- delta′-dititanium nitride [I41/amd, no. 141], H-for-N substitution, 1 in 10: GGA-PBE unit-cell parameter a 4.143 Å, c-axis length 8.831 Å, average distance from the dopant site to its 6 nearest neighbors 2.097 Å, per-atom volume change ΔV/V0 -0.635 %
- Pd2Sn2TiZr [P-4m2, no. 115]: r²SCAN average volume per atom 20.6 Å³/atom